Simulation summary

Ba2ZrS4 (I4/mmm) by HSEsol => formation enthalpy -2.16 eV per atom
tetragonal V4CrRh (P-4m2) by DFT-r2SCAN => formation enthalpy -0.18 eV per atom
Fe3AlF12 (C2) by r2SCAN+U => formation enthalpy -2.92 eV per atom
TiGeSi (Cmcm) by DFT-r2SCAN => formation enthalpy -0.47 eV per atom